Computed values

Task: estimate the r2SCAN+rVV10 result for a T-phase (P4mm) BaTiO$_3$ (001) layer between two grounded Cr (001) contacts (17 cation planes thick, ending in BaO, bcc Cr strained to fit the film, started as one domain, polarity named as it started, planes counted from the interface that the polarization points away from) (remark: not checked against measurements; the film split into two opposed domains, so its polarization and field are only means).
Answer: density of states at the Fermi level in cation plane 7 0.010 per eV per cation, density of states at the Fermi level in cation plane 8 0.94 per eV per cation, density of states at the Fermi level in cation plane 9 0.014 per eV per cation, density of states at the Fermi level in cation plane 10 1.2 per eV per cation, density of states at the Fermi level in cation plane 11 0.015 per eV per cation and density of states at the Fermi level in cation plane 12 1.0 per eV per cation

Task: estimate the r2SCAN+rVV10 result for a parallel-plate capacitor of wurtzite-type Al$_{0.67}$Sc$_{0.33}$N(0001) with both Pt(111) plates grounded (8 cation planes thick, ordered alloy with zigzag chains of the rarer cation, fcc Pt strained to fit the film, abrupt single-domain model, with Sc in place of all the outermost cations at its top interface, polarized toward the top interface, planes counted from the interface that the polarization points away from) (remark: not checked against measurements).
Answer: density of states at the Fermi level in cation plane 7 0.0033 per eV per cation and density of states at the Fermi level in cation plane 8 0.023 per eV per cation

Q: What does r2SCAN+rVV10 give for a ferroelectric o-phase (Pca21) HfO$_2$ (001) layer between two grounded Ti-terminated TiN (111) contacts (8 cation planes thick, rock-salt TiN strained to fit the film, abrupt single-domain model, polarization counted from cubic fluorite, with 1/2 O added for each outermost cation at its top interface, polarized away from the top interface, planes counted from the interface that the polarization points away from) (remark: not checked against measurements)?
A: The density of states at the Fermi level in cation plane 7 is 0.018 per eV per cation and the density of states at the Fermi level in cation plane 8 is 0.27 per eV per cation.

Q: What does r2SCAN+rVV10 give for a ferroelectric o-phase (Pca21) ZrO$_2$ (001) layer between two grounded Ti-terminated TiN (111) contacts (8 cation planes thick, rock-salt TiN strained to fit the film, abrupt single-domain model, polarization counted from cubic fluorite, with 1/2 O removed for each outermost cation at its top interface, polarized toward the top interface, planes counted from the interface that the polarization points away from) (remark: not checked against measurements)?
A: The density of states at the Fermi level in cation plane 7 is 0.17 per eV per cation and the density of states at the Fermi level in cation plane 8 is 0.43 per eV per cation.

Task: estimate the r2SCAN+rVV10 result for a capacitor at V = 0 (film: wurtzite Zn$_{0.67}$Mg$_{0.33}$O (0001), both electrodes: NiSi$_2$ (111) with Si termination) (8 cation planes thick, ordered alloy with zigzag chains of the rarer cation, fluorite-type NiSi2 strained to fit the film, abrupt single-domain model, planes counted from the interface that the polarization points away from) (remark: not checked against measurements).
Answer: density of states at the Fermi level in cation plane 7 0.0066 per eV per cation and density of states at the Fermi level in cation plane 8 0.024 per eV per cation

Q: What does r2SCAN+rVV10 give for a shorted metal/Al$_{0.67}$Sc$_{0.33}$N/metal structure ((0001)-oriented wurtzite film, Ru(0001) electrodes) (8 cation planes thick, ordered alloy with zigzag chains of the rarer cation, hcp Ru strained to fit the film, abrupt single-domain model, with 1/3 N added for each outermost cation at its top interface, polarized away from the top interface, planes counted from the interface that the polarization points away from) (remark: not checked against measurements)?
A: The density of states at the Fermi level in cation plane 7 is 0.013 per eV per cation and the density of states at the Fermi level in cation plane 8 is 0.049 per eV per cation.